DFT results

Compound & Symmetry & Case & Theory & Remark & Result \\
\hline
amorphous SiO2 with 4.1 OH/nm² & - & reaction O-[C3H9Si]* + Ru(EtCp)2 → O-Ru(EtCp)* + [C3H9Si]EtCp (Ru(EtCp)2 = bis(ethylcyclopentadienyl)ruthenium) at a full inhibitor layer of (diethylamino)trimethylsilane (bound by SiMe3(NEt2) + H* → SiC3H9* + C4H11N; 2.8 per nm²), simulation cell cross-section 1.45 nm² & optB88-vdW//r2SCAN+rVV10 & not checked against measurements; a structure isn't fully relaxed; from a constrained structure, not a true saddle; one patch of a glass that a learned potential made; the slab has a lower form & apparent activation energy relative to the separated reactants 2.03 eV; activation barrier from the adsorbed state 2.89 eV \\
amorphous InGaZnO4 quenched at 3 K/ps & - & O atom (bonded to 2 In, 1 Ga and 1 Zn; 3.18 Å from the defect) at an O vacancy (charge 0; the missing O was bonded to 2 Ga and 1 Zn; nearest metals Zn at 1.4 Å, Ga at 1.6 Å, Ga at 2.6 Å, Ga at 3.2 Å and Zn at 3.5 Å) & DFT (r2SCAN) & such values missed their lab check; a learned potential made the glass; the sign means little, as η is near 1 & C_Q(¹⁷O) -3.04 MHz; EFG asymmetry parameter η 0.96 \\
SiMe4 adsorbed on hydroxylated monoclinic HfO2(-111), with 2.3 terminal OH, 2.3 bridging OH and 2.3 H2O per nm² & - & 0.76 intact molecules per nm² & HSE06-D3//r2SCAN+rVV10 & not checked against measurements & E_slab+ads − E_slab − E_ads,free -0.63 eV \\
amorphous Si3N4 with 4.3 NH2 and 4.3 NH per nm² & - & pyridine adsorbed, 1.16 nm² cell & ωB97M-V//r2SCAN+rVV10 & not checked against measurements; one patch of a glass that a learned potential made; the slab has a lower form & energy change on adsorption of the intact molecule (negative if bound) -0.72 eV \\
initially bare Mo(110), after adsorbing 1.2 Br per nm² & - & 0.84 nm² cell & r2SCAN+rVV10 & - & number of cleaved back bonds in the supercell 0.0 \\
(2×1)-reconstructed Si(100) surface with each dimer atom capped by one Cl & - & C atom (in C7H6O; bonded to 3 C) of reacted benzaldehyde (inserted into a surface Si-Si bond), θ = 0.85 nm⁻² & r2SCAN ΔSCF on r2SCAN+rVV10 geometries & not checked against measurements; other products may be lower & core-level C 1s binding-energy shift (relative to C bonded to 3 C in gaseous benzaldehyde) -1.14 eV; initial-state part of the C 1s shift (relative to C bonded to 3 C in gaseous benzaldehyde) 0.43 eV; final-state (screening) part of the C 1s shift (relative to C bonded to 3 C in gaseous benzaldehyde) -1.57 eV \\
solid Ru(C5H4I)(C5H5) (C5H4I has SMILES Ic1cc[cH-]c1) & - & molecular crystal, space group Pc, 4 formula units per primitive cell, hypothetical packing copied from the Fe analogue & rev-vdW-DF2 & - & mass per unit volume 2.517 g/cm3; length of the crystallographic unique axis 9.943 Å \\
amorphous organosilicate dielectric (SiCOH) averaging 0.67 methyl groups per silicon atom (simulated as Si27C18O45H54) & - & reaction Si-O + HCl → Si-Cl + H-O of one molecule with one Si-O bond, at one 1.64 Å bond picked for a low product, with the attacked Si bonded to 3 O and 1 C, and the leaving O to 2 Si at an angle of 140° to the bond, in the product & r2SCAN+rVV10 & the glass is a bond-switching model & Bader charge on the attacked Si atom 3.07 e; AIM charge on the departing oxygen atom -1.47 e; net Bader charge on the reacting molecule's Cl -0.77 e; net Bader charge on the transferring H 0.65 e \\
CuCa & P21/m & r²SCAN geometry, b < a < c setting & r2SCAN + Boltzmann transport with a constant mean free path & this method missed its lab check; so anisotropic that a polycrystal's value can lie far from the mean & direction-averaged initial slope dρ_H/dB of the ordinary Hall resistivity at 295 K (negative if electron-like) -3.96 ×10⁻¹⁰ m³/C \\
Ni(C5H10NO2S)(H2O)3⁺ (aq) & - & octahedral, triplet, ligand bound by 1 amine N, 1 carboxyl O and 1 thioether S; ligand, in any protonation state: L-methioninate & ωB97M-V/SMD//B3LYP-D4 with no outer waters & - & IAO charge on Ni 1.31 e; intrinsic atomic orbital charge on the L-methioninate ligand -0.56 e; IAO group charge averaged over the water ligands 0.09 e; charge of the most positive hydrogen atom in the intrinsic atomic orbital basis 0.433 e; spin density condensed to the nickel atom 1.72 \\
Si dangling bond (backed by two Si and one O) with added NH2 near the interface of HfO2/SiO2 on Si(001) & - & 0.6 Å beneath the top (001) surface of Si in contact with SiO2, interface 1 & DFT (r2SCAN) & one site in one model; this method missed its lab check & d(N-H), q = 0 1.006 Å; harmonic N-H stretching-mode wavenumber (q = 0) 3613 cm-1; anharmonically corrected N-H stretching frequency, q = 0 3465 cm-1; harmonic ω(N-D) at charge state 0 2640 cm-1; anharmonic N–D stretching-mode wavenumber (q = 0) 2560 cm-1 \\
bare TiN(100) versus amorphous Si3N4 with 4.3 NH2 and 4.3 NH per nm² & - & initial uptake of tricarbonyl(trimethylenemethane)ruthenium after the inhibitor ethanol (100 Pa; a layer with a one-molecule gap in each cell wherever it stays), precursor at 10 Pa & transition-state theory on r2SCAN+rVV10 (no better than guessing on published processes) & this method missed its lab check on sticking probabilities; first steps on ideal surfaces, not a film's selectivity; one patch of a glass that a learned potential made; the limits are for a further step that takes 1 s or no time; the slab has a lower form; this approach missed its lab check on selectivity; uptake on Si3N4 is rough; uptake on TiN(100) may be too low & lower limit of the base-10 logarithm of the rate of uptake on TiN(100) relative to that on Si3N4 at 150 °C -17.4; lower limit of the base-10 logarithm of the rate of uptake on TiN(100) relative to that on Si3N4 at 250 °C -16.6; lower limit of the base-10 logarithm of the rate of uptake on TiN(100) relative to that on Si3N4 at 350 °C -16.0; log10 of the TiN(100)/Si3N4 uptake rate ratio, upper limit, at 150 °C -4.3; log10 of the TiN(100)/Si3N4 uptake rate ratio, upper limit, at 250 °C -2.1; log10 of the TiN(100)/Si3N4 uptake rate ratio, upper limit, at 350 °C -2.1 \\